Task: estimate the GGA-PBEsol result for Bi_i[0] in ordered Rb0.5K0.5SnBi (No. 156) (24-atom cell, from the pure elements).
Answer: ΔEf 1.08 eV

Q: What does MS1 give for S_Te[0] (site 1 of 2) in ordered CdS0.25Te0.75 (No. 115) (32-atom cell, from the pure elements) (remark: doubtful: it includes the strain energy of another functional's geometry)?
A: The ΔEf is -0.25 eV.

Q: What does GGA-PBEsol give for V_In[0] in Al2GaIn3N6 (No. 146) (24-atom cell, from the pure elements)?
A: The ΔEf is 6.20 eV.

Task: estimate the r2SCAN+rVV10 result for Pt_Co[0] (site 2 of 2) in Al5Ni2PtCo2 (No. 99) (40-atom cell, from the pure elements) (remark: doubtful: it includes the strain energy of another functional's geometry).
Answer: ΔEf -1.24 eV

Q: What does HSE give for Ni_Al[0] in Al4Cu2Ni (No. 139) (28-atom cell, from the pure elements) (remark: doubtful: it includes the strain energy of another functional's geometry)?
A: The ΔEf is 0.30 eV.

Q: What does BEEF-vdW give for H_i[0] in PtRh9Ir2 (No. 123) (48-atom cell, from the pure elements) (remark: doubtful: it includes the strain energy of another functional's geometry)?
A: The ΔEf is 0.61 eV.

Task: estimate the r²SCAN result for a neutral C interstitial in Ba2LaTi2O7 (I4/mmm) (24-atom cell, from the pure elements).
Answer: ΔEf 3.50 eV

Task: estimate the r2SCAN+D3(BJ)-ATM+SOC result for V_S[0] (site 3 of 5) in a sheet of Pt3TeS5 (27-atom cell, from the pure elements) (remark: doubtful: it includes the strain energy of another functional's geometry).
Answer: ΔEf 2.22 eV